## intermetallic Hf3Fe2Cu [No. 123], (110) surface, film 6.6 angstroms in thickness
r2SCAN results
density of states within about 0.2 eV of the Fermi energy: 0.823 states/eV per atom

## D019 SnTi3 [No. 194], (10-10) surface, film 5.1 angstroms in thickness
BEEF-vdW results
density of states within about 0.2 eV of the Fermi energy: 2.011 states/eV per atom

## Ta4CN3 [No. 187], (11-20) surface, film 4.4 angstroms in thickness
PBEsol results
density of states within about 0.2 eV of the Fermi energy: 0.980 states/eV per atom

## Au4ZnGe (gold zinc germanide) [No. 70], (010) surface, film 4.5 angstroms in thickness
HSEsol results
density of states within about 0.2 eV of the Fermi energy: 0.321 states/eV per atom

## Sc5GeTe4 [No. 87], (100) surface, film 18.2 angstroms in thickness
HSE03 results
density of states within about 0.2 eV of the Fermi energy: 0.431 states/eV per atom

## intermetallic ZrAuAl2, film, in (001) orientation,, film thickness ~13 Å, plane indexed on the ordered lattice
HSE06 results
density of states within about 0.2 eV of the Fermi energy: 0.554 states/eV per atom

## ordered Ba0.5Sr0.5F [No. 166]
r2SCAN results
density of states within about 0.2 eV of the Fermi energy: 0.260 states/eV per atom
⟨vF⟩: 2.902 10⁵ m/s

## NbPtSi (niobium platinum silicide) [No. 62], (001) surface, film 11.0 angstroms in thickness
LDA results
density of states within about 0.2 eV of the Fermi energy: 0.679 states/eV per atom